Computed values

1. CoPTe (P21/c), (001) surface, 11.5 Å film: DFT-PBEsol specific surface energy 0.81 J/m²
2. Ca4Pb6As6O24BrCl (P-3): DFT-PBEsol E_f -1.78 eV per atom